Calculated properties

DFT (r2SCAN) gives MnRh7 (space group Fm-3m) an electrons per atom (filled shells, Mn 3d) of 5.5, a band centre from the Fermi level (filled shells, Mn 3d) of -2.73 eV, an electrons per atom (filled shells, Rh 4d) of 8.2 and a band centre from the Fermi level (filled shells, Rh 4d) of -2.96 eV.
r2SCAN+rVV10 gives AsIn3P2 (space group Cc) an electrons per atom (filled shells, In 5s) of 1.0, a band centre from the valence band top (filled shells, In 5s) of -5.99 eV, an electrons per atom (filled shells, In 5p) of 1.7, an electrons per atom (filled shells, As 4s) of 1.5, a band centre from the valence band top (filled shells, As 4s) of -10.51 eV and an electrons per atom (filled shells, As 4p) of 3.8.
r2SCAN+U gives Mg14ZnCrO16 (space group Pmmm) an electrons per atom (filled shells, Zn 3d) of 9.9, a band centre from the valence band top (filled shells, Zn 3d) of -8.02 eV, an electrons per atom (filled shells, Cr 3d) of 4.5, a band centre from the valence band top (filled shells, Cr 3d) of -2.94 eV, an electrons per atom (filled shells, O 2p) of 5.5 and a band centre from the valence band top (filled shells, O 2p) of -5.95 eV.
DFT (r2SCAN) gives Na2UNpN4 (space group P2/m) an electrons per atom (filled shells, U 6d) of 1.9, a band centre from the valence band top (filled shells, U 6d) of -3.81 eV, an electrons per atom (filled shells, U 5f) of 2.6, a band centre from the valence band top (filled shells, U 5f) of -2.13 eV, an electrons per atom (filled shells, Np 6d) of 1.7 and a band centre from the valence band top (filled shells, Np 6d) of -3.62 eV.
r2SCAN+rVV10 predicts that AsLa4S3 (space group Pm-3m) has an electrons per atom (filled shells, La 5d) of 2.0, an electrons per atom (filled shells, La 4f) of 0.2, a band centre from the Fermi level (filled shells, La 4f) of -2.42 eV, an electrons per atom (filled shells, As 4s) of 1.4, a band centre from the Fermi level (filled shells, As 4s) of -10.67 eV and an electrons per atom (filled shells, As 4p) of 3.7.
r2SCAN+rVV10 gives Cs2PaPu2Se6 (space group C2/m) an electrons per atom (filled shells, Cs 5p) of 6.0, a band centre from the valence band top (filled shells, Cs 5p) of -9.57 eV, an electrons per atom (filled shells, Pa 6d) of 2.4, an electrons per atom (filled shells, Pa 5f) of 1.8, a band centre from the valence band top (filled shells, Pa 5f) of -1.03 eV and an electrons per atom (filled shells, Pu 6d) of 2.0.
DFT (r2SCAN) predicts that Nb2CrMn5B2 (space group P4/mbm) has an electrons per atom (filled shells, Nb 4d) of 4.3, a band centre from the Fermi level (filled shells, Nb 4d) of -2.81 eV, an electrons per atom (filled shells, Cr 3d) of 5.1, a band centre from the Fermi level (filled shells, Cr 3d) of -2.68 eV, an electrons per atom (filled shells, Mn 3d) of 5.8 and a band centre from the Fermi level (filled shells, Mn 3d) of -2.58 eV.
DFT (r2SCAN) gives Co3Se8 (space group R-3) an electrons per atom (filled shells, Co 3d) of 7.8, a band centre from the Fermi level (filled shells, Co 3d) of -2.13 eV, an electrons per atom (filled shells, Se 4p) of 4.2 and a band centre from the Fermi level (filled shells, Se 4p) of -4.12 eV.